Computed values

- AlFe₂Nd [Pmma, no. 51]: r2SCAN+rVV10 average volume per atom 18 Å³/atom